DFT results

BaSrTi2O6 (BST 50/50) (Pm), +1.6% biaxial strain in the (100) plane | MACE-MPA-0 (machine-learned potential) | mean atomic volume: 13.0 A^3/atom
Sn3CuO4 (P4mm) | DFT-LDA | electronic density of states near the Fermi level (within about 0.2 eV): 0.214 states/eV per atom
BiAlNb6 (Pm-3) | PET-OMAD-S (machine-learned potential) | mean atomic volume: 17.9 A^3/atom
NiW (P4/mmm), -2.4% biaxial strain in the (001) plane | GGA-PBE (remark: doubtful: the average over energy may be far from the value at the Fermi level itself, and can even change the other way) | electronic density of states near the Fermi level (within about 0.2 eV): 1.021 states/eV per atom
Sr2ScTaO6 (P4/mmm), on the lattice of Sr2AlTaO6 | GGA-PBEsol | mean nearest-neighbour (NN) spacing: 2.074 Å | mean distance between the scandium site and the 6 closest atoms: 1.979 Å
ordered Ge1.5Si1.5N4 (Imm2), +2% biaxial strain in the (001) plane, other dimensions held | GLLB-SC | mh* (harmonic average over directions): 0.918 m_0
Ba2AlTaO6 (barium aluminum tantalate) (P4/mmm) | DFT-LDA (remark: doubtful: it includes the strain energy of another functional's geometry) | ΔEf: -3.34 eV/atom
ordered HgTe0.25Se0.75 (P-43m) | r2SCAN meta-GGA | longitudinal wave speed cL in a polycrystal: 2.881 km s⁻¹ | transverse acoustic velocity vT in polycrystalline form: 1.300 km s⁻¹ | elastic-constant Debye temperature TD: 138.6 K
GeS (germanium(II) sulfide) (F-43m) | MACE-MPA-0 (machine-learned potential) (remark: doubtful: it includes the strain energy of another functional's geometry) | total energy with respect to the NaCl-type structure: 250.9 meV per atom
WSnO5 (Pm), +4.5% shear strain between [001] and [010] | GGA-PBEsol | shear stress component: 2.089 GPa
Ga3AsSb2 (P3m1) | PBE+D3 | calculated band-gap energy: 0.00 eV
GaInO3 II | AM05 | calculated band-gap energy: 1.52 eV [experiment: GaInO3 (β-Ga2O3 type, C2/m): band gap 3.3 eV (approximate)]